DFT results

- Al$_3$Zn$_4$AuLa$_2$ (P$\bar{4}$m2, No. 115), Cd replacing Al ($\mathrm{Cd_{Al}}$) (5-fold site), 1 in 12: HSE06 density of states within about 0.4 eV of the Fermi level 0.402 states/eV per atom
- MnP-type NiSi (Pnma, No. 62), neutral vacant Si site ($\mathrm{Va_{Si}}$), 32-atom cell: r2SCAN mean outward shift of the defect site's first shell of neighbours 0.007 Å, largest shift of a host atom 0.109 Å
- Ni$_4$ScAs$_2$ (P4$_2$/mnm, No. 136): r²SCAN+SOC density of states within about 0.4 eV of the Fermi level 0.708 states/eV per atom
- 4H-Ge, (10$\bar{1}$1) facet, 10.9 Å film, hydrogen-capped: PBEsol ionization energy 4.39 eV
- Ni$_5$Pd$_4$ (I4/mmm, No. 139), neutral vacant Ni site ($\mathrm{Va_{Ni}}$) (next to 8 Ni and 4 Pd), 27-atom cell, Ni-rich: PBEsol defect formation energy 1.17 eV
- CuPtSb (Cmce), (001) surface, 6.4 Å film: PBEsol surface energy 1.41 J/m2
- TlBaAs (P3m1, No. 156), (11$\bar{2}$0) facet, 6.9 Å film: PBEsol ionization energy 3.26 eV
- TiCaF$_6$ (C2/m, No. 12), (100) facet, 12.3 Å film: HSE06 surface energy 0.30 J/m2
- chalcopyrite CdGeP$_2$ (I$\bar{4}$2d, No. 122): AM05 calculated widest gap near the Fermi level 0.825 eV, calculated gap between filled and empty levels 0.825 eV; vs observed: band gap 1.8 eV (chalcopyrite, 298 K)
- ErPd2Si2 (I4/mmm): PBEsol density of states within about 0.4 eV of the Fermi level 1.416 states/eV per atom, spin polarisation near the Fermi level -62.71 %, largest spin moment on one atom 2.559 μB; vs observed: ordered moment 8.8 μB (for Er)
- L10 CuAu: HLE17 (remark: doubtful) mean Fermi velocity 11.18 10⁵ m/s
- ZnAg$_2$ScF$_7$ (Imm2, No. 44), Cu replacing Zn ($\mathrm{Cu_{Zn}}$), 1 in 4: HSE06 substitution energy 1.95 eV
- Al$_2$Ti$_6$N (P$\bar{3}$m1, No. 164): r2SCAN lattice constant a 5.782 Å, lattice constant c 4.695 Å
- Ga$_2$Sc$_4$Ge$_3$O$_{15}$ (Cc, No. 9): PBEsol calculated band gap 3.60 eV
- In4AlP4As (I-4m2), (100) surface, 6.2 Å film: PET-OMat-S (machine-learned potential) surface energy 0.63 J/m2
- AlB2-type YB2 (P6/mmm): PBEsol bulk modulus 173 GPa